When gaseous Hf(iBu)(NMe2)3 is calculated with PBE0-D3(BJ), the d(Hf-C), centre to ligand is 2.247 Å, the d(Hf-N), centre to ligand is 2.024 Å, the central Hf atomic charge from intrinsic atomic orbitals is 1.35 e and the net Bader charge on the Hf center is 2.38 e.
We ran ωB97X-D3(BJ) on the gas-phase reaction HfCpCl3 + cyclo[OSiH2OSiH2OSiH2OSiH2] → Hf(OSiH2OSiH2OSiH2OSiH2(cyclo[CHCHCHCHCH]))Cl3 (second reactant: a molecular model of a siloxane ring of four Si; surface modeled: silica) and found that its first reactant's reacting Hf–C bond length is 2.47 Å, its Mayer bond order of the reacting Hf-C bond in the first reactant is 1.82, its Hirshfeld charge of Hf in the first reactant is 0.56 e, its R_Si–O (reacting bond in reactant 2) is 1.63 Å, its Si-O Mayer BO (reacting bond, reactant 2) is 1.12 and its Hirshfeld atomic charge of Si at the reaction center in reactant 2 is 0.5 e.
When the gas-phase reaction HfCp2Cl2 + SiH3OH → Hf(OSiH3)CpCl2 + CpH (second reactant: a molecular model of a lone silanol, in its smallest model; surface modeled: silica) is calculated with ωB97X-D3(BJ), the first reactant's reacting Hf–C bond length is 2.48 Å, the Mayer bond order of the reacting Hf-C bond in the first reactant is 1.80, the Hirshfeld charge of Hf in the first reactant is 0.51 e, the R_H–O (reacting bond in reactant 2) is 0.96 Å and the H-O Mayer BO (reacting bond, reactant 2) is 0.94.
We ran ωB97X-D3(BJ) on the transition state of the gas-phase reaction Hf(CH3O)(MeCp)2(CH3) + SiH(NH2)3 → HfH(CH3O)(MeCp)2 + Si(CH3)(NH2)3 (singlet path; second reactant: a molecular model of a hydride on nitride; surface modeled: silicon nitride) and found that its breaking Hf–C bond length is 2.75 Å, its Mayer bond order for the Hf-C bond being cleaved is 0.21, its breaking Si–H bond length is 1.63 Å, its Mayer bond order for the Si-H bond being cleaved is 0.44, its Hf···H separation in the nascent bond is 1.89 Å and its Mayer bond order of the forming Hf-H bond is 0.46.
When gaseous Hf(CH2tBu)Cl3⁻ (doublet, anion of: trichloro(neopentyl)hafnium) is calculated with ωB97X-D3(BJ), the centre-to-ligand Hf–C distance is 2.266 Å, the centre-to-ligand Hf–Cl distance is 2.435 Å, the min ∠C-Hf-Cl is 94 deg, the max. bond angle C-Hf-Cl is 129 deg, the smallest angle between two Hf–Cl bonds at the same Hf atom is 98 deg and the maximum Cl–Hf–Cl valence angle is 150 deg.
When the product complex of the gas-phase reaction Hf(CH3O)(MeCp)2(CH3) + HOSiH2OSiH2OH → Hf(OSiH2OSiH2OH)(CH3O)(MeCp)(CH3) + MeCpH (singlet; second reactant: a molecular model of a pair of neighbouring silanols; surface modeled: silica; MeCpH: 1-methylcyclopentadiene) is calculated with ωB97X-D3(BJ), the Hf-C internuclear distance for the bond broken in going from reactants to products is 4.12 Å, the Mayer bond order of the Hf–C bond broken in the reaction is 0.00, the H-O internuclear distance for the bond broken in going from reactants to products is 3.45 Å, the Mayer bond order of the H–O bond broken in the reaction is 0.00, the hafnium–oxygen distance for the bond that the reaction forms is 2.01 Å and the MBO of the Hf–O bond that forms in the reaction is 0.85.
When the gas-phase reaction HfCpCl3 + C6H5OH → Hf(OC6H5)Cl3 + CpH (second reactant: a molecular model of a phenolic hydroxyl; surface modeled: an oxidised carbon mask, or a resist) is calculated with ωB97X-D3(BJ), the first reactant's reacting Hf–C bond length is 2.47 Å, the Mayer bond order of the reacting Hf-C bond in the first reactant is 1.82, the Hirshfeld charge of Hf in the first reactant is 0.56 e, the R_H–O (reacting bond in reactant 2) is 0.96 Å and the H-O Mayer BO (reacting bond, reactant 2) is 0.96.
We ran ωB97X-D3(BJ) on gaseous Hf(vinyl)(OMe)3 (name: trimethoxo(vinyl)hafnium) and found that its centre-to-ligand Hf–C distance is 2.234 Å, its centre-to-ligand Hf–O distance is 1.926 Å, its min ∠C-Hf-O is 105 deg, its max. bond angle C-Hf-O is 107 deg, its smallest angle between two Hf–O bonds at the same Hf atom is 112 deg and its maximum O–Hf–O valence angle is 113 deg.
We ran ωB97X-D3(BJ) on the reactant complex of the gas-phase reaction Hf(CH3O)3Cp + B(OH)(OSiH3)2 → Hf(OB(OSiH3)2)(CH3O)3 + CpH (singlet; second reactant: a molecular model of boron's hydroxyl; surface modeled: silica) and found that its Hf-C internuclear distance for the bond broken in going from reactants to products is 2.49 Å, its Mayer bond order of the Hf–C bond broken in the reaction is 1.71, its H-O internuclear distance for the bond broken in going from reactants to products is 0.96 Å, its Mayer bond order of the H–O bond broken in the reaction is 0.89, its hafnium–oxygen distance for the bond that the reaction forms is 2.28 Å and its MBO of the Hf–O bond that forms in the reaction is 0.35.
We ran ωB97X-D3(BJ) on the product complex of the gas-phase reaction Hf(CH3)2Cp2 + HOSiH2OSiH2OH → Hf(OSiH2OSiH2OH)(CH3)2Cp + CpH (singlet; second reactant: a molecular model of a pair of neighbouring silanols; surface modeled: silica) and found that its Hf-C internuclear distance for the bond broken in going from reactants to products is 4.15 Å, its Mayer bond order of the Hf–C bond broken in the reaction is 0.03, its H-O internuclear distance for the bond broken in going from reactants to products is 2.72 Å, its Mayer bond order of the H–O bond broken in the reaction is 0.00, its hafnium–oxygen distance for the bond that the reaction forms is 2.00 Å and its MBO of the Hf–O bond that forms in the reaction is 0.86.
We ran ωB97X-D3(BJ) on the transition state of the gas-phase reaction Hf(CH3)2Cp2 + cyclo[NHSiH2NHSiH2] → Hf(cyclo[NSiH2NHSiH2])(CH3)2Cp + CpH (singlet path; second reactant: a molecular model of a silazane ring of two Si; surface modeled: silicon nitride) and found that its breaking Hf–C bond length is 2.74 Å, its Mayer bond order for the Hf-C bond being cleaved is 0.59, its breaking H–N bond length is 1.42 Å, its Mayer bond order for the H-N bond being cleaved is 0.27, its Hf···N separation in the nascent bond is 2.17 Å and its Mayer bond order of the forming Hf-N bond is 0.65.
When gaseous HfMe2 (name: dimethylhafnium) is calculated with ωB97X-D3(BJ), the centre-to-ligand Hf–C distance is 2.171 Å and the bond angle ∠(C–Hf–C) is 127 deg.